When the etch step (*Si)(*SiH)2SiH + H2O(g) → (*Si)(*SiH)2Si(OH) + H2(g) (H2O replacing H) on slab of Si(110) whose top-layer atoms are each capped with one H (A_cell = 1.25 nm²) is calculated with HSE06-D3(BJ)//r²SCAN+rVV10 (remark: r2SCAN+rVV10 missed its lab check on barriers), the activation energy from the adsorbed state is 1.60 eV, the ΔETS vs. isolated reactants is 1.47 eV, the energy barrier for the back reaction from the adsorbed product complex is 2.01 eV and the overall energy barrier (largest increase from any state to a subsequent one, including desorption) is 1.60 eV. We ran ωB97M-V//r²SCAN+rVV10 on the reaction O-H* + HfCl4 → O-HfCl3* + HCl (first ligand exchange) on α-quartz SiO2(10-10) with 7.6 vicinal silanols per nm² (in-plane supercell area 1.31 nm²) (remark: r2SCAN+rVV10 missed its lab check on barriers; a lower path may exist) and found that its activation energy from the adsorbed state is 0.70 eV, its energy of the transition state above the separated reactants is -0.36 eV, its reverse barrier height with respect to the products in their adsorbed state is 0.02 eV and its overall energy barrier including desorption (largest rise from any state to a later one) is 0.70 eV.